Compound  Space group  Method  Remark  Excess enthalpy over a mechanical mixture of C2/m YSc5N6 and C2/m YAl5N6 [meV/atom]
YSc2Al3N6  Cm  AM05  doubtful: it includes the strain energy of another functional's geometry  109.1